Po2Rb3SeTaTe [Cm] by WC → harmonic mean of the directional hole effective masses 0.687 mₑ, ΔE_mix vs. Fmm2 Rb3TaSe2Po2 and Fmm2 Rb3TaTe2Po2 -2.690 meV/atom
ordered In0.5Ga0.5SeI [Cm] by TASK → harmonic mean of the directional hole effective masses 0.707 mₑ
CsKRbSb [F-43m] by HLE17 (remark: doubtful) → harmonic mean of the directional hole effective masses 1.006 mₑ
AlBGaP3 [Imm2] by DFT-PBEsol → harmonic mean of the directional hole effective masses 0.280 mₑ, G_H 62.96 GPa, Hill-averaged Young's modulus 157.3 GPa, Poisson's ratio (Hill) 0.249, empirical Vickers hardness estimate 9.507 GPa
Br3ClH3I2Lu3 [Cm] by r²SCAN+D3(BJ) → harmonic mean of the directional hole effective masses 1.531 mₑ
GaBP2 [P-4m2] by rSCAN → harmonic mean of the directional hole effective masses 0.244 mₑ
Ca2Se4TeZn3 [R3m] by DFT-PBEsol → harmonic mean of the directional hole effective masses 0.734 mₑ
Ag2Se2Sr [P-3m1] by BLYP → harmonic mean of the directional hole effective masses 0.252 mₑ
GdAuF6 [R-3] by DFT-r2SCAN (remark: doubtful: it relaxed to a cell whose proportions differ from the given one's by over 8%) → harmonic mean of the directional hole effective masses 2.456 mₑ, G_H 12.25 GPa, Hill-averaged Young's modulus 29.47 GPa, elastic stiffness c11 24.05 GPa, elastic stiffness c12 3.37 GPa, elastic stiffness c13 19.42 GPa
AcNa2Te4Y [P2/m] by DFT-r2SCAN → harmonic mean of the directional hole effective masses 0.460 mₑ, highest zone-center phonon frequency of the computed cell 168.9 1/cm
CuLuOTe [P4/nmm] by r²SCAN+D3(BJ)-ATM (remark: doubtful) → harmonic mean of the directional hole effective masses 0.457 mₑ
Li2Ta3Nb3O16 [C2] by mTASK → harmonic mean of the directional hole effective masses 2.057 mₑ